DFT results

CuIn₂AsTe₂ in #119 by r²SCAN+rVV10 => sum of the 0 K compliance matrix elements S11 and S12 15.3 1/TPa, elastic compliance S13 at 0 K -9.06 1/TPa, elastic compliance S33 at 0 K 24.2 1/TPa
gamma-LiFeO₂ by r²SCAN+U and HSE06 => strongest IR peak position 295 cm-1, IR intensity of the most intense mode 1457 km/mol, IR intensity summed over all modes 3646 km/mol, highest LO frequency of the IR-active modes 704 cm-1
DyPdBi in F-43m, at 300 K by r2SCAN => phonon frequency at 50% of cumulative κ_lat (grain size 100 nm) 67 cm-1, phonon frequency at 90% of cumulative κ_lat (grain size 100 nm) 114 cm-1
Ba2Cu2S3 in C2/m by r²SCAN and r²SCAN+rVV10 => highest LO frequency of the IR-active modes 329 cm-1
Ca4MgSe5 in R-3m by r²SCAN+rVV10 => V/N 24.6 A^3/atom
CuGe₂P₃ in #9 by HSE06 + spin-orbit coupling => ni at 300 K 2.7e+13 cm⁻³, ni at 600 K 4.6e+16 cm⁻³, ni at 900 K 8.2e+17 cm⁻³
Ca₃Lu₄O₉ in #146 by r2SCAN => maximum thickness-shear-mode (TSM) coupling coefficient k² 2.7 %, highest transverse thin-film piezoelectric coefficient e31,f 0.59 C/m2, highest figure of merit for piezoelectric energy harvesting 2.6 GPa
CaMgCoF₆ in #163 by r²SCAN+U => one-dimensional r.m.s. amplitude of vibration of calcium atoms at 298 K 0.087 Å, one-dimensional r.m.s. amplitude of vibration of magnesium atoms at 298 K 0.088 Å, one-dimensional r.m.s. amplitude of vibration of cobalt atoms at 298 K 0.087 Å, one-dimensional r.m.s. amplitude of vibration of fluorine atoms at 298 K 0.109 Å
Al₃O₃N in #62 by r2SCAN => minimum Al–N interatomic distance 1.81 Å, minimum Al–O interatomic distance 1.83 Å
YMgScSe₄ in #74, at 600 K by r²SCAN+rVV10 => phonon thermal conductivity 2.7 W/m·K, kL (no isotope scattering) 2.7 W/m·K, κph with boundary scattering for 100 nm grains 1.8 W/m·K, lattice contribution to the thermal diffusivity 1.7 mm²/s, CV 1.56 MJ/(m³ K), heat-capacity-weighted mean anharmonic linewidth relative to frequency (%) 2.8
HgGa₄As₄Se in #160 by r²SCAN+rVV10 => cV(298 K) 0.272 J g⁻¹ K⁻¹
Ca₂Si₅N₈ in #9, at 600 K by r2SCAN => phonon frequency below which 50% of the heat is carried 86 cm-1, phonon frequency below which 90% of the heat is carried 568 cm-1
Ca₄Al₆O₁₃ in #217 by r2SCAN => rms deviation of oxygen atoms from their equilibrium positions along one axis at 0 K 6.0 pm, rms deviation of oxygen atoms from their equilibrium positions along one axis at 300 K 9.9 pm, rms deviation of aluminum atoms from their equilibrium positions along one axis at 0 K 4.5 pm, rms deviation of aluminum atoms from their equilibrium positions along one axis at 300 K 7.7 pm, rms deviation of calcium atoms from their equilibrium positions along one axis at 0 K 4.9 pm, rms deviation of calcium atoms from their equilibrium positions along one axis at 300 K 9.0 pm
BaSnSiSe4 in P21/m by HSE06 => high-frequency dielectric constant ε∞ 6.66, refraction index 2.58, double refraction 0.126, sub-gap reflectivity R 0.195, clamped-ion polarisability 31.2 Å³ per formula unit
Ag₂AsPS₄ in #1 by r²SCAN+rVV10 => maximum phonon wavenumber 499 cm-1, highest zone-centre LO frequency 499 cm-1, phonon band center 199 cm-1, TD derived from the average phonon frequency 382 K, largest frequency gap in the phonon band structure 51 cm-1, zero-point vibrational energy (ZPVE) 37.0 meV atom⁻¹
BaCa₂V₂O₈ in #148, at 300 K by r2SCAN => phonon thermal conductivity in the a direction inside one 100 nm grain 1.7 W/m·K, intragranular κ_lat along the b axis (grain size 100 nm) 1.7 W/m·K, κL ∥ c (within one 100 nm grain) 2.1 W/m·K